GGA-PBEsol run on rhombohedral Li2CdSnGa2 [R3m, no. 160] finished: theoretical density = 5.176 g/cm3, mean nearest-neighbour distance = 2.708 Å, lattice parameter a = 4.393 Å, length of lattice vector c = 22.14 Å, average Ga-site bond length (8 nearest neighbors) = 2.717 Å